Computed values

Task: estimate the PBEsol on HSE06 geometries result for Mn on Ti's site in rutile TiO2 (P42/mnm) (charge -1, spin 2, about D2h symmetry, nucleus: Ti with 6 O at 1.89 to 2.00 Å, 2.9 Å from the atom with the most spin, mean of 2 alike) (remark: hardly checked against measurements for such a metal).
Answer: isotropic ⁴⁷Ti hyperfine coupling a -1.23 MHz and axial ⁴⁷Ti hyperfine coupling b (A∥ = a + 2b) -0.17 MHz